{"formula": "SmAlO3", "sg": "Pnma", "xc": "DFT-PBEsol", "c33 [GPa]": 384, "c44 [GPa]": 140, "c66 [GPa]": 144}